As measured, MoP (P-6m2) has a = 3.23, c = 3.2 Å (WC type).
Q: What does PBEsol give for WC-type molybdenum phosphide?
A: The lattice constant a is 3.2068 Å and the length of lattice vector c is 3.1735 Å.

Q: What does PBEsol give for (Zn, Zr)-codoped AlN in the rocksalt structure (12.5% and 12.5% of cation sites, respectively) (σ = 0, single SQS configuration, Al$_{36}$Zn$_{6}$Zr$_{6}$N$_{48}$) (remark: not checked against measurements)?
A: The a is 4.174 Å.